First-principles data

We ran DFT (r2SCAN) on Mn substituting for Sc at the Σ3 (112)[1-10] symmetric tilt grain boundary in L1_2 Al$_3$Sc (solute coverage of one atom per 1.64 nm²) (remark: not checked against measurements) and found that its E$_{seg}$,min (from a substitutional site in bulk Al$_3$Sc, negative if bound) is -0.83 eV.